First-principles data

An O atom (bonded to 3 In and 1 Ga; 3.67 Å from the defect) at an O vacancy (charge 0; the missing O was bonded to 1 In and 2 Ga; nearest metals In at 1.8 Å, Ga at 1.8 Å, Ga at 2.7 Å, Ga at 3.0 Å and In at 3.6 Å) in a-In-Ga-O (cation ratio In:Ga = 2:1) was studied in r²SCAN (remark: not checked against measurements; a learned potential made the glass; the structure isn't a minimum in HSE06; it may ionize in a larger cell; with the core hole its sign may differ), where its initial-state O 1s core-level shift (CLS) from the mean O binding energy in the defect-free film equals -0.32 eV and its initial-state ΔBE(O 1s) vs. the same atom without the defect equals 0.00 eV.
Within r²SCAN, an O atom (bonded to 3 Ga and 1 Zn; 2.39 Å from the defect) at an O vacancy holding one H (charge +1; as H on metal; the missing O was bonded to 3 Ga; nearest metals Ga at 1.7 Å, Ga at 2.7 Å, Ga at 2.8 Å, Ga at 3.1 Å and Ga at 3.4 Å) in a-Ga-Zn-O (cation ratio Ga:Zn = 5:1) (remark: not checked against measurements; a learned potential made the glass; without the cell's charged background, about 0.2 eV higher per unit of positive charge; with the core hole its sign may differ) is found to have an initial-state O 1s core-level shift (CLS) from the mean O binding energy in the defect-free film of 0.04 eV and an initial-state ΔBE(O 1s) vs. the same atom without the defect of 0.10 eV.
An O atom (bonded to 3 Ga; 3.47 Å from the defect) at an O vacancy holding two H (charge 0; as two H on metals; the missing O was bonded to 2 Ga and 2 Zn; nearest metals Zn at 1.7 Å, Ga at 2.0 Å, Ga at 2.2 Å, Zn at 2.4 Å and Zn at 3.5 Å) in a-Ga-Zn-O (cation ratio Ga:Zn = 2:1) was studied in r²SCAN (remark: not checked against measurements; a learned potential made the glass; with the core hole its sign may differ), where its initial-state O 1s core-level shift (CLS) from the mean O binding energy in the defect-free film equals -0.18 eV and its initial-state ΔBE(O 1s) vs. the same atom without the defect equals 0.05 eV.
Within r²SCAN, an O atom (bonded to 2 In and 1 Zn; 2.98 Å from the defect) at two interstitial H from a split H2 (charge 0; as one H on metal and a hydroxyl; the metals nearest to either H are Zn at 1.7 Å, In at 2.1 Å, Zn at 2.5 Å, Zn at 2.5 Å and In at 2.7 Å) in a-InGaZnO4 (cooling rate 270 K/ps) (remark: not checked against measurements; a learned potential made the glass; with the core hole its sign may differ) is found to have an initial-state O 1s core-level shift (CLS) from the mean O binding energy in the defect-free film of -0.22 eV and an initial-state ΔBE(O 1s) vs. the same atom without the defect of 0.23 eV.
Within r²SCAN, an O atom (bonded to 2 In and 2 Ga; 3.38 Å from the defect) at an O vacancy with one H 3.6 Å away (charge -1; as H on metal; the missing O was bonded to 3 In; the metals nearest to the vacant site are Ga at 1.7 Å, In at 1.7 Å, In at 2.3 Å, In at 3.1 Å and In at 3.1 Å) in amorphous In-Ga-Zn oxide (In:Ga:Zn = 3:1:1) (remark: not checked against measurements; a learned potential made the glass; it may ionize in a larger cell; metals trap two of the electrons, and in HSE06 such forms are almost never as stable as charge +1; without the cell's charged background, about 0.2 eV higher per unit of positive charge; with the core hole its sign may differ) is found to have an initial-state O 1s core-level shift (CLS) from the mean O binding energy in the defect-free film of 0.30 eV and an initial-state ΔBE(O 1s) vs. the same atom without the defect of 0.04 eV.
An O atom (bonded to 2 In and 2 Zn; 3.72 Å from the defect) at an O vacancy holding one H (charge -1; as H on metal; the missing O was bonded to 1 In and 3 Zn; nearest metals Zn at 2.0 Å, Zn at 2.2 Å, In at 2.2 Å, Zn at 2.4 Å and Zn at 3.2 Å) in amorphous oxide with a metal composition of In:Ga:Zn = 2:1:3 was studied in r²SCAN (remark: not checked against measurements; a learned potential made the glass; it may ionize in a larger cell; metals trap two of the electrons, and in HSE06 such forms are almost never as stable as charge +1; without the cell's charged background, about 0.2 eV higher per unit of positive charge; with the core hole its sign may differ), where its initial-state O 1s core-level shift (CLS) from the mean O binding energy in the defect-free film equals -0.09 eV and its initial-state ΔBE(O 1s) vs. the same atom without the defect equals -0.25 eV.
Within r²SCAN, an O atom (bonded to 4 In; 3.93 Å from the defect) at interstitial H (charge +1; as a hydroxyl; nearest metals In at 2.4 Å, In at 2.6 Å, In at 2.6 Å, In at 2.8 Å and In at 2.9 Å) in a-In-Ga-O (cation ratio In:Ga = 3:1) (remark: not checked against measurements; a learned potential made the glass; without the cell's charged background, about 0.2 eV higher per unit of positive charge; with the core hole its sign may differ) is found to have an initial-state O 1s core-level shift (CLS) from the mean O binding energy in the defect-free film of -0.02 eV and an initial-state ΔBE(O 1s) vs. the same atom without the defect of 0.28 eV.
Within r²SCAN, an O atom (bonded to 4 In; 3.98 Å from the defect) at an O vacancy (charge +2; the missing O was bonded to 3 In and 1 Zn; nearest metals Zn at 2.0 Å, In at 2.4 Å, In at 2.5 Å, In at 2.6 Å and In at 3.3 Å) in a-In-Zn-O (cation ratio In:Zn = 2:1) (remark: not checked against measurements; a learned potential made the glass; without the cell's charged background, about 0.2 eV higher per unit of positive charge; with the core hole its sign may differ) is found to have an initial-state O 1s core-level shift (CLS) from the mean O binding energy in the defect-free film of 0.26 eV and an initial-state ΔBE(O 1s) vs. the same atom without the defect of 0.14 eV.
An O atom (bonded to 3 In and 1 Zn; 3.41 Å from the defect) at interstitial H (charge -1; as a hydroxyl; nearest metals In at 2.6 Å, In at 2.6 Å, In at 2.7 Å, Zn at 2.9 Å and In at 2.9 Å) in amorphous In-Zn oxide (In:Zn = 5:1) was studied in r²SCAN (remark: not checked against measurements; a learned potential made the glass; it may ionize in a larger cell; metals trap two of the electrons, and in HSE06 such forms are almost never as stable as charge +1; includes a lasting rearrangement of the glass; without the cell's charged background, about 0.2 eV higher per unit of positive charge; with the core hole its sign may differ), where its initial-state O 1s core-level shift (CLS) from the mean O binding energy in the defect-free film equals -0.32 eV and its initial-state ΔBE(O 1s) vs. the same atom without the defect equals -0.15 eV.